At the MACE-MPA-0 (machine-learned potential) level, PtAgCu3 (R3m) shows an isotropic shear modulus μ (Hill approximation) of 50.48 GPa, a Hill-averaged Young's modulus of 135.7 GPa, a stiffness matrix element C11 of 248.0 GPa, a stiffness matrix element C12 of 118.3 GPa, a stiffness matrix element C13 of 89.69 GPa and a stiffness matrix element C33 of 217.6 GPa.